DFT results

Task: estimate the RPBE//rev-vdW-DF2 result for the surface reaction SiOC(CH3)(CHC(CH3)(O))(ads) → acac(ads) + Si(ads) on Ir(100) (acac: acetylacetonate) (remark: the barrier may be too low, as DFT didn't follow the whole path).
Answer: activation energy from the adsorbed reactant 0.69 eV

Task: estimate the optB88-vdW//rev-vdW-DF2 result for H2O* decomposition to OH* + H* over Ru(10-15) in the presence of coadsorbed ethylcyclopentadienyl (EtCp) at 1.8 nm⁻² (periodic surface cell of 1.69 square nanometres) (remark: the same calculation in rev-vdW-DF2 missed its lab check on clean surfaces' barriers).
Answer: activation energy from the adsorbed reactant 0.61 eV and reverse activation barrier from the separately adsorbed products 1.45 eV

Q: What does RPBE//rev-vdW-DF2 give for the elementary step MoOF4* → MoOF3* + F* on NH-covered Mo(110) with 10.7 preadsorbed NH per nm² (periodic surface cell of 1.12 square nanometres) (remark: the barrier may be too high, as the path starts above the reactants' lowest state; the layer rearranges into a higher form than its reference, and a lower one may exist)?
A: The activation energy from the adsorbed reactant is 0.70 eV, the transition-state energy referenced to the vapor-phase reactant is 0.00 eV and the difference in gas-referenced transition-state energy between the covered and clean surfaces (covered − clean) is 1.64 eV.

Task: estimate the optB88-vdW//rev-vdW-DF2 result for the step with initial state cyclo[C(CH3)(O)CHCCCH]* and final state CH3C(O)CHCCCH* on Rh (100) (remark: the same calculation in rev-vdW-DF2 missed its lab check).
Answer: activation energy from the adsorbed reactant 1.08 eV